SnSe, doped with 10^17.7 cm⁻³ Na, grown at 360 °C with anion share 1 | HSE (33% exact exchange) defect energies in mass action | base-10 logarithm of the hole concentration per cm³ 18.35 | log₁₀(compensating charge density/cm⁻³) 12.15 | log10 of the solid solubility limit in atoms/cm³ 19.07 | chemical-potential supersaturation -0.254 eV
Zn- and S-doped GaP (N_Zn = 10^17.5 cm⁻³, N_S = 10^17.3 cm⁻³, T_growth = 1000 °C, anion share = 0) | VASP (PBEsol) | base-10 logarithm of the hole concentration per cm³ 17.01 | acceptor transition level relative to the VBM 0.0404 eV | log₁₀(compensating charge density/cm⁻³) 17.3 | chemical-potential supersaturation -0.766 eV
hexagonal 4H-SiC with Al at a doping level of 10^17 cm⁻³ (growth conditions: 1400 °C, anion share 1) | Our DFT code (r2SCAN) | base-10 logarithm of the hole concentration per cm³ 16.73 | chemical-potential supersaturation -1.55 eV
SnS, doped with 10^18.8 cm⁻³ Na, grown at 700 °C with anion share 1 | HSE (33% exact exchange) defect energies in mass action | base-10 logarithm of the hole concentration per cm³ 19.77 | log₁₀(compensating charge density/cm⁻³) 15.55 | log10 of the solid solubility limit in atoms/cm³ 20.22 | chemical-potential supersaturation -0.390 eV
P- and S-doped ZnTe (N_P = 10^19.87 cm⁻³, N_S = 10^19.5 cm⁻³, T_growth = 1000 °C, anion share = 0.3) | HSE (33% exchange) defect energies with mass action | base-10 logarithm of the hole concentration per cm³ 19.83 | log₁₀(compensating charge density/cm⁻³) 18.56 | log10 of the solid solubility limit in atoms/cm³ 19.56 | chemical-potential supersaturation 0.157 eV
BAs with 15% BP, doped with 10^18.65 cm⁻³ Be, grown at 900 °C with anion share 0.5 and 10^−2 bar of hydrogen, annealed at 900 °C | HSE (25% exact exchange, 33% in cubic BN) defect energies in mass action | base-10 logarithm of the hole concentration per cm³ 18.51 | log10 of the solid solubility limit in atoms/cm³ 18.90 | chemical-potential supersaturation -0.123 eV
WSe2, doped with 10^20.65 cm⁻³ Ta, grown at 1100 °C with anion share 0.5 | HSE06 defect energies with mass action | base-10 logarithm of the hole concentration per cm³ 20.65 | log10 of the solid solubility limit in atoms/cm³ 20.99 | chemical-potential supersaturation -0.232 eV
BAs, doped with 10^19.25 cm⁻³ Be, grown at 850 °C with anion share 1 | VASP (PBEsol) | base-10 logarithm of the hole concentration per cm³ 19.25 | chemical-potential supersaturation -0.237 eV
zinc-doped GaP with a dopant concentration of 10^16.97 cm⁻³, annealed at 475 °C after growth at 800 °C, an anion share of 0.75 and a hydrogen partial pressure of 10^−1 bar | HSE (33% exact exchange) defect energies in mass action | base-10 logarithm of the hole concentration per cm³ 16.94 | log₁₀(compensating charge density/cm⁻³) 13.72
GaSe doped to 10^17.8 cm⁻³ with zinc and grown at 900 °C with the anion chemical potential a fraction 0.9 of the way from the anion-poor to the anion-rich limit | HSE06 defect energies in mass action | base-10 logarithm of the hole concentration per cm³ 16.13 | chemical-potential supersaturation -0.0590 eV
gallium-doped silicon with a dopant concentration of 10^18.8 cm⁻³, grown at 1200 °C under a hydrogen partial pressure of 10^−0.5 bar | VASP (PBEsol with hybrid band edges) | base-10 logarithm of the hole concentration per cm³ 18.71 | log10 of the solid solubility limit in atoms/cm³ 20.04 | chemical-potential supersaturation -0.562 eV
GaAs doped to 10^19.6 cm⁻³ with beryllium and grown at 850 °C with the anion chemical potential a fraction 0.58 of the way from the anion-poor to the anion-rich limit | Our DFT code (r2SCAN) | base-10 logarithm of the hole concentration per cm³ 19.60 | acceptor transition level relative to the VBM 0.0202 eV | log10 of the solid solubility limit in atoms/cm³ 20.75 | chemical-potential supersaturation -0.640 eV
Ge, doped with 10^20.3 cm⁻³ Ga, grown at 750 °C | VASP (PBEsol with hybrid band edges) | base-10 logarithm of the hole concentration per cm³ 20.30
MoS₂ doped to 10^20.3 cm⁻³ with niobium and grown at 700 °C with the anion chemical potential a fraction 0.85 of the way from the anion-poor to the anion-rich limit | Our DFT code (r2SCAN) | base-10 logarithm of the hole concentration per cm³ 20.30 | acceptor transition level relative to the VBM 0.0980 eV | chemical-potential supersaturation -0.178 eV
WSe2, doped with 10^17.1 cm⁻³ As, grown at 600 °C with anion share 1 and 10^−3.5 bar of hydrogen, annealed at 425 °C | VASP (PBEsol) | base-10 logarithm of the hole concentration per cm³ 17.02 | chemical-potential supersaturation 0.582 eV
GaAs, doped with 10^18.3 cm⁻³ Mg, grown at 475 °C with anion share 0 and 10^−1 bar of hydrogen, annealed at 475 °C | VASP (PBEsol with hybrid band edges) | base-10 logarithm of the hole concentration per cm³ 17.59 | acceptor transition level relative to the VBM 0.0203 eV | log₁₀(compensating charge density/cm⁻³) 17.76 | chemical-potential supersaturation 0.276 eV
Ge:B ([B] = 10^18.9 cm⁻³) grown at 900 °C | Our DFT code (r2SCAN) | base-10 logarithm of the hole concentration per cm³ 18.91 | acceptor transition level relative to the VBM 0.00697 eV | chemical-potential supersaturation -0.0176 eV
zinc-doped GaSb with a dopant concentration of 10^20.02 cm⁻³, annealed at 400 °C after growth at 700 °C, an anion share of 0.65 and a hydrogen partial pressure of 10^−1 bar | VASP (PBEsol with hybrid band edges) | base-10 logarithm of the hole concentration per cm³ 20.02 | acceptor transition level relative to the VBM 0.0107 eV | chemical-potential supersaturation -0.215 eV
WS2, doped with 10^20.3 cm⁻³ Ta, grown at 1100 °C with anion share 0.87 | Our DFT code (r2SCAN) | base-10 logarithm of the hole concentration per cm³ 20.30 | chemical-potential supersaturation -0.368 eV
B-doped diamond (C) with a dopant concentration of 10^20.35 cm⁻³, annealed at 700 °C after growth at 1700 °C and a hydrogen pressure of 10^−1 bar | HSE (25% exact exchange, 33% in cubic BN) defect energies in mass action (remark: hydrogen from H2 or its compound with the anion, whichever gives it the lower chemical potential) | base-10 logarithm of the hole concentration per cm³ 19.70 | chemical-potential supersaturation 0.476 eV